| formula | space group | system | method | remark | result | experimental value |
|---|---|---|---|---|---|---|
| TaNbB2 | R-3m | on the lattice of TaNbC2 | WC | - | density of states within about 0.2 eV of the Fermi level 0.188 states/eV per atom; mean Fermi velocity 6.472 10⁵ m/s | - |
| Nb4P2O | P-6m2 | - | LDA (VWN) | - | density of states within about 0.2 eV of the Fermi level 0.475 states/eV per atom | - |
| ordered Si0.5Sn0.5 | R3m | - | DFT (r2SCAN) | - | density of states within about 0.2 eV of the Fermi level 0.096 states/eV per atom | - |
| FeCo3Ni | R3m | - | DFT (PBEsol) | - | density of states within about 0.2 eV of the Fermi level 1.192 states/eV per atom; spin polarisation near the Fermi level -62.48 %; largest spin moment on one atom 2.270 μB | - |
| rock salt tantalum(IV) carbide | - | - | RPBE | - | density of states within about 0.2 eV of the Fermi level 0.326 states/eV per atom; mean Fermi velocity 9.367 10⁵ m/s | - |
| fcc Ir | Fm-3m | - | DFT (LDA) | - | density of states within about 0.2 eV of the Fermi level 0.905 states/eV per atom; mean Fermi velocity 7.981 10⁵ m/s; shear modulus (Hill average) 248.8 GPa; Young's modulus (Hill average) 619.5 GPa; elastic constant C11 668.7 GPa; elastic constant C12 272.3 GPa | shear modulus 200 GPa, Young's modulus 530 GPa (fcc, approximate), C11 580 GPa (fcc, 298 K), C12 249 GPa (fcc) |
| SrFe2SnO6 | P4/mmm | - | DFT (r2SCAN) | doubtful | density of states within about 0.2 eV of the Fermi level 0.286 states/eV per atom | - |
| TiNb3CN3 | P4/mmm | (001) biaxial strain, ε = +2% | LAK | doubtful: the k-mesh, or the interpolation on it, may be too coarse | density of states within about 0.2 eV of the Fermi level 0.483 states/eV per atom | - |
| BaTiNi2Sb2 | R3m | +2% [0001] uniaxial strain | DFT (PBE) | - | density of states within about 0.2 eV of the Fermi level 0.488 states/eV per atom | - |
| NbP | P-6m2 | - | DFT (r2SCAN) | - | density of states within about 0.2 eV of the Fermi level 0.192 states/eV per atom | - |
| Zr2NS | R-3m | - | PW91 | - | density of states within about 0.2 eV of the Fermi level 0.387 states/eV per atom; mean Fermi velocity 5.661 10⁵ m/s | - |
| Ag2Cu2Al | Immm | - | DFT (r2SCAN) | - | density of states within about 0.2 eV of the Fermi level 0.264 states/eV per atom | - |
| Au2Ag3Pd3In2 | Pm | Pm ordering, 29% unlike pairs | DFT (PBE) | - | density of states within about 0.2 eV of the Fermi level 0.330 states/eV per atom | - |
| AgInCuSn | Pm | 1 GPa | DFT (PBE) | - | density of states within about 0.2 eV of the Fermi level 0.359 states/eV per atom | - |
| ordered W0.5Mo0.5 | Imma | +2.4% [010] uniaxial strain | DFT (PBEsol) | - | density of states within about 0.2 eV of the Fermi level 0.540 states/eV per atom; energy relative to the unstrained cell 9.939 meV/atom; uniaxial stress, positive in tension 8.420 GPa | - |
| VBiAl2O6 | R3 | with the lattice vectors of ScBiAl2O6 | DFT (LDA) | - | density of states within about 0.2 eV of the Fermi level 0.507 states/eV per atom; spin polarisation near the Fermi level 100 %; largest spin moment on one atom 2.066 μB | - |